r2SCAN predicts that PtI2Br (space group C2/c, no. 15) has a volume of 33.3 Å³ per atom.
r2SCAN+D3(BJ) gives NiO2 (space group P6_3mc, no. 186) a volume of 9.8 Å³ per atom.
HSE06 predicts that MgBePb2P4 (space group I-4, no. 82) has a volume of 23.2 Å³ per atom.
EAM (force field) predicts that Co2Ni3Cu2 (space group I4mm) has a volume of 11.2 Å³ per atom.
r2SCAN gives La4YGa5 (space group P4/mmm, no. 123) a volume of 25.9 Å³ per atom.
PET-MAD-S 1.6 (machine-learned potential) gives Tl3OAt (space group P6_3/mmc, no. 194) a volume of 31.4 Å³ per atom.
PBEsol predicts that MgPb3S2SeTe (space group I4mm) has a volume of 27.1 Å³ per atom.
PET-OMat-S (machine-learned potential) gives Mg2PtPd3 (space group Cmmm) a volume of 15.9 Å³ per atom.
r2SCAN+D3(BJ) predicts that AlGaSe2 (space group Cm) has a volume of 24.8 Å³ per atom.
SG4 predicts that Be4Si3CN8 (space group C2, no. 5) has a volume of 7.7 Å³ per atom.
PBEsol predicts that ZrU3S4Se4 (space group Pm, no. 6) has a volume of 20.0 Å³ per atom.
HSE06 gives GaAl3As2Sb2 (space group P3m1, no. 156) a volume of 26.1 Å³ per atom.
MACE-MPA-0 (machine-learned potential) predicts that MgSc2Mn (space group P4/mmm, no. 123) has a volume of 20.3 Å³ per atom.
PBEsol predicts that Mo2VO6 (space group P4_2/mnm, no. 136) (remark: doubtful) has a volume of 10.4 Å³ per atom.
MACE-MPA-0 (machine-learned potential) gives Pt2Ni2CuRu3 (space group I4mm, no. 107) a volume of 13.4 Å³ per atom.
PBEsol predicts that SrCa5Zn4 (space group P4/mmm, no. 123) has a volume of 27.6 Å³ per atom.